Simulation summary

Task: estimate the r2SCAN+U result for Cl9I5Mo2Zr2 [P1].
Answer: computed VBM–CBM gap 2.4 eV

Q: What does r2SCAN+rVV10 give for ClKRb [P4/nmm]?
A: The computed VBM–CBM gap is 0.0 eV.

Task: estimate the HSE06 result for CsKPt [Pnma].
Answer: computed VBM–CBM gap 2.1 eV

Q: What does r2SCAN give for BaZrTeO6 [P-6c2]?
A: The computed VBM–CBM gap is 3.3 eV.